1. BiBaAs [C2/m, #12]: r²SCAN+rVV10 R(450 nm) 36 %, R(550 nm) 41 %, R(633 nm) 38 %, R(650 nm) 38 %
2. W3Fe [Cmmm]: r²SCAN R(450 nm) 54 %, R(550 nm) 57 %, R(633 nm) 58 %, R(650 nm) 58 %